Calculated properties

At the DFT-r2SCAN level, an In atom (bonded to 5 O; 3.68 Å from the defect) at an O vacancy (charge 0; the missing O was bonded to 3 In; nearest metals In at 1.7 Å, In at 1.9 Å, In at 2.0 Å, Zn at 3.1 Å and Zn at 3.4 Å) in amorphous InGaZnO$_{4}$ with a low mass density of 4.75 g cm⁻³ (remark: not checked against measurements; a learned potential made the glass; with the core hole its sign may differ) shows an In 1s BE shift (initial state only) vs. mean In BE of the defect-free film of 0.08 eV and an initial-state contribution to the In 1s binding energy shift, referenced to the same atom with no defect present of 0.16 eV. According to DFT-r2SCAN, an In atom (bonded to 5 O; to 6 O without the defect; 2.47 Å from the defect) at an O vacancy holding one H (charge +1; as H on metal; the missing O was bonded to 3 In and 1 Zn; nearest metals Zn at 2.0 Å, In at 2.2 Å, In at 2.5 Å, In at 2.5 Å and In at 3.6 Å) in amorphous In-Ga-Zn oxide (In:Ga:Zn = 3:1:2) (remark: not checked against measurements; a learned potential made the glass; without the cell's charged background, about 0.2 eV higher per unit of positive charge; with the core hole its sign may differ) has an In 1s BE shift (initial state only) vs. mean In BE of the defect-free film of -0.02 eV and an initial-state contribution to the In 1s binding energy shift, referenced to the same atom with no defect present of 0.37 eV.